Computed values

The recoil ejection of O from the surface of bare bixbyite Y2O3(111) (11.09 eV O recoil perpendicular to and away from the surface, site 1.36 Å below the outermost atom, 4 O–Y surface bonds, cell area 1.94 nm², 0 K, one run) was studied in r2SCAN molecular dynamics, where its magnetic moment within the O's atomic spheres (at 4.7 fs) equals 0.00 μB, its magnetic moment within the O's atomic spheres (at 9.56 fs) equals 0.00 μB, its magnetic moment within the O's atomic spheres (at 13.92 fs) equals 0.00 μB, its magnetic moment within the O's atomic spheres (at 19.81 fs) equals 0.38 μB, its magnetic moment within the O's atomic spheres (at 26.75 fs) equals 0.67 μB and its magnetic moment within the O's atomic spheres (at 33.46 fs) equals 0.75 μB.